Simulation summary

| Formula | Symmetry | Method | Volume [Å³ per atom] |
|---|---|---|---|
| hexagonal ScFe$_{6}$Sn$_{6}$ | P6/mmm, hexagonal | r²SCAN | 17 |